Calculated properties

1. Zr13Lu3C14 in Pm-3m: r2SCAN meta-GGA atomic volume 14.2 Å^3/atom
2. Sn2Mg4Te3I6 in P-3m1: r2SCAN+rVV10 atomic volume 32.9 Å^3/atom